DFT results

HSE06 on r2SCAN geometries predicts that P_As substitutional defect at a 90° Shockley partial with Ga core in GaAs in F-43m (Burgers vector 1/6⟨112⟩, line along ⟨110⟩, glide plane (111), core structure: glide set, with the double-period reconstruction, one defect per 16.0 Å of line) (remark: the same calculation in r2SCAN missed its lab check in Si) has a segregation energy to the dislocation for charge state 0, sign chosen so that positive means attraction of 0.10 eV.
HSE06 on r2SCAN geometries predicts that interstitial W at the perfect 60° dislocation in Si in Fd-3m (Burgers vector 1/2⟨110⟩, line along ⟨110⟩, glide plane (111), core structure: glide set, with a 5/7 ring and its core atoms paired along the line, one defect per 15.4 Å of line) (remark: the same calculation in r2SCAN missed its lab check) has a segregation energy to the dislocation for charge state 0, sign chosen so that positive means attraction of 0.65 eV and a segregation energy to the dislocation for charge state +1, sign chosen so that positive means attraction of 0.61 eV.
dielectric-dependent r2SCAN hybrid on r2SCAN geometries gives Na substituting for Al at an a-type threading edge dislocation (TED) in AlN in P6₃mc (Burgers vector 1/3⟨11-20⟩, line along [0001], glide plane (1-100), core structure: 4 ring, one defect per 10.0 Å of line) (remark: the same calculation in r2SCAN missed its lab check in Si; the clean core has a lower form, which was corrected for) a segregation energy to the dislocation for charge state -2, sign chosen so that positive means attraction of 3.22 eV.
r²SCAN predicts that C-site P impurity at the basal 30° Shockley partial dislocation with Si core in SiC in P6₃mc (4H polytype, Burgers vector 1/3⟨1-100⟩, line along ⟨11-20⟩, glide plane (0001), core structure: glide set, with its core atoms paired along the line, one defect per 12.3 Å of line) (remark: this method missed its lab check in Si) has a segregation energy to the dislocation for charge state +1, sign chosen so that positive means attraction of 0.99 eV.